reaction of HF with Zn(OH)(H₂O)₂–TeH (model compound for ZnTe) that cleaves the Zn–Te linkage in aqueous solution, pathway with the entering group first bound to the metal, at 1 M etchant with 3 more explicit waters by ωB97M-V/SMD//B3LYP-D4 (remark: this method missed its lab check; a structure keeps a stray imaginary mode; includes the metal's uptake of water; the metal may hold too few waters) → relative electronic energy of TS2 (Zn-Te scission, separated reactants as zero) -65.9 kJ mol⁻¹